Computed values

Rh8Ir (I4/mmm, no. 139) was studied in r2SCAN with the coupling to phonons, where its r2SCAN Sommerfeld coefficient equals 34.98 mJ/(mol K²).

The (170) surface of ScNiGa2 (Cmcm) (no spin) was studied in DFT-r2SCAN, where its vacuum work function equals 3.66 eV.

Within r2SCAN+rVV10, Hf3GaN (Cmcm, no. 63) is found to have a B_0 of 174 GPa.

Within r2SCAN+U, Zn3MnFe8O16 (R3m, no. 160) (temperature: 300) is found to have a relative weight of four-phonon processes in the scattering of heat-conducting phonons at 300 K (r2SCAN+U Boltzmann transport) of 4.7 % and a Λ_50 (r2SCAN+U phonon BTE, 300 K) of 143.1 nm.

sulvanite Cu3NbSe4 (P-43m, no. 215) was studied in HSEsol, where its formation energy equals -0.65 eV per atom.

Tl2HgSiSe4 (I-42m, no. 121) (gap: own, wavelength: 589, thickness: 500) was studied in r2SCAN with independent particles and r2SCANh's gap, where absorption reaches 1 per μm (remark: 0.57 eV above the gap), where its photon energy at which the absorption coefficient reaches 1 μm⁻¹ equals 2.21 eV.

Within isotropic Eliashberg theory in r2SCAN, spinel CuRh2S4 (Fd-3m, no. 227) is found to have a T_c (isotropic Migdal–Eliashberg) of 3.1 K. In experiments on it, the superconducting temperature is 4.8 K.

Within DFT-r2SCAN, the (116) face of SrRh2Ge2 (I4/mmm, no. 139) is found to have a vacuum work function of 3.52 eV.

Within DFT-r2SCAN, brannerite-type MgV2O6 is found to have a B_0 of 59 GPa.

Within DFT-r2SCAN, BeGeAs2 (I-42d) is found to have a highest principal lattice thermal conductivity (LTC) at 300 K from an r2SCAN phonon BTE calculation of 46.43 W/m-K and a lattice thermal conductivity enhancement on isotopic purification at 300 K (r2SCAN) of 5.9 %.

Within DFT-HSE06, BaIn2P2 (P2_1/m, no. 11) is found to have a computed electronic band gap of 0.92 eV.

Within DFT-r2SCAN, NiCoS4 (P2_1/c, no. 14) is found to have a formation energy of -0.44 eV per atom.

Within r2SCAN+rVV10, CuGeAsS (R3m, no. 160) is found to have a B_0 of 80 GPa.

Rb2Zn3SiAs4 (C222, no. 21) was studied in r2SCAN's bands fitted to HSE06's (with spin-orbit coupling), where its E_g used (HSE06+SOC) equals 0.83 eV.

CdTeO4 (Pbcn) was studied in DFT-r2SCAN, where its magnetization M equals 0.00 μ_B/atom.

KAg2NbSe4 (Ama2, no. 40) was studied in r2SCAN+rVV10, where its computed electronic band gap equals 1.59 eV.

Sc2TiO5 (Cmcm) was studied in r2SCAN+U+rVV10, where its mean atomic volume equals 12.4 Å3/atom.

Within Boltzmann equation in the hybrid HSE06, MgCN2 (R-3m) is found to have a relative coherence contribution to the lattice thermal conductivity at 300 K (BTE, HSE06) of 1.19 %, a max/min LTC anisotropy at 300 K (DFT-HSE06 + BTE) of 1.31, a lattice contribution to the thermal conductivity at 300 K, minimized over direction (Boltzmann equation, HSE06 hybrid functional) of 19.80 W/m-K, an average phonon linewidth-to-frequency ratio at 300 K from the Boltzmann transport equation with HSE06 of 1.18 % and a directionally averaged HSE06 κ_L at 300 K of 21.8 W/m-K.

Within r2SCAN+rVV10, ScB3O6 (C2, no. 5) is found to have a B_0 of 72 GPa.

Within DFT-r2SCAN, Nb2NiSi2 (C2/m, no. 12) is found to have a magnetization M of 0.00 μ_B/atom.

CeMg(PO4)2 (I-4m2, no. 119) was studied in r2SCAN+rVV10, where its calculated density equals 4.28 g/cc, its decomposition energy (negative if stable) equals -5 meV atom⁻¹ and its crystal binding energy relative to isolated atoms equals 5.96 eV per atom.

Fe5Al6 (I4/mmm, no. 139) was studied in r2SCAN+rVV10, where its calculated density equals 5.45 g/cc, its decomposition energy (negative if stable) equals 48 meV atom⁻¹, its crystal binding energy relative to isolated atoms equals 4.47 eV per atom and its electronic density of states at the Fermi level N(E_F) equals 0.36 per eV per atom.

Within DFT-r2SCAN, the (20-1) face of FeRh6B3 (Cm, no. 8) is found to have a surface energy of 2.19 J/m2.

Within r2SCAN+rVV10, Cd2Sn2SbAs3 (C2, no. 5) is found to have a bandwidth of hyperbolic dispersion of 0.00 eV, a C* (CIE L*C*h) of 4, a CIELAB L* of 67.2, an a* value of 3, a b* value of 1 and a flat-surface solar absorptance of 61 %.

GaAl4Sb5 (Imm2, no. 44) was studied in DFT-r2SCAN, where its a-axis lattice thermal conductivity at 300 K (r2SCAN, phonon BTE) equals 43.27 W/m-K, its κ_lat,b (300 K, BTE, r2SCAN) equals 32.84 W/m-K, its phonon thermal conductivity along the c axis at 300 K from r2SCAN Boltzmann transport calculations equals 37.73 W/m-K, its r2SCAN BTE mean free path Λ_50 at 50% thermal conductivity accumulation at 300 K equals 678.0 nm, its direction-averaged phonon thermal conductivity of the isotopically pure crystal at 300 K from the Boltzmann transport equation with r2SCAN equals 38.79 W/m-K and its four-phonon contribution to the total scattering rate of heat-carrying phonons at 300 K (BTE, r2SCAN) equals 15.2 %.

Within DFT-PBEsol, ZrAuGa (P-6m2, no. 187) is found to have a calculated density of 10.97 g/cc, a decomposition energy (negative if stable) of -30 meV atom⁻¹ and an electronic density of states at the Fermi level N(E_F) of 0.36 per eV per atom.

Within TASK, Zn2NCl (Pna2_1, no. 33) is found to have a computed energy difference ΔE_g between the smallest direct and fundamental band gaps in TASK of 0.00 eV.

Within DD-RSH-CAM with spin-orbit coupling, chalcopyrite MgGeAs2 is found to have a computed DD-RSH-CAM E_g(min. direct) − E_g(fundamental) of 0.00 eV.

Within Boltzmann equation in PET-MAD, on a structure that the potential relaxed and DFT didn't, with Y's mass set to 45, La3YO6 (Ia-3, no. 206) (temperature: 300, mass of: Y, mass: 45.0) is found to have a relative coherence contribution to the lattice thermal conductivity at 300 K (BTE, machine-learned potential, mass of one element modified) of 8.94 %, a MLP-BTE ratio of four-phonon to total scattering for heat-conducting modes at T = 300 K, with the mass of one atomic species altered of 2.2 %, a mean free path above which phonons carry half of the heat at 300 K (Boltzmann transport equation, machine-learned potential, altered mass for one element) of 79.4 nm, a phonon BTE thermal conductivity in the a direction at 300 K from an ML potential with a modified mass for one atomic species of 5.37 W/m-K, a b-axis lattice thermal conductivity κ_lat at 300 K with mass substitution on one element (machine-learned interatomic potential, phonon BTE) of 5.37 W/m-K and a lattice thermal conductivity along the c axis at 300 K (BTE, machine-learning potential) with the atomic mass of one element changed of 5.37 W/m-K.

Within phonons at Γ and the response to a field (r2SCAN), Ba2AgInO4 (P4/mbm, no. 127) (temperature: 600, bands: hse06, carriers: holes, doping: 19) is found to have a static dielectric constant used in AMSET of 18.6 and a polar phonon effective energy ħω_eff of 38 meV.

NaAg3Al2 (P6/mmm, no. 191) was studied in DFT-r2SCAN, where its maximum zone-center phonon frequency without the nonanalytic correction equals 302 1/cm, its lowest optic-mode frequency ω_opt,min equals 47 1/cm and its vibrational frequency of sodium moving in phase with its own copies equals 136.5 1/cm.

Within HSEsol, Na4SnO3 (Cc, no. 9) is found to have a formation energy of -1.43 eV per atom.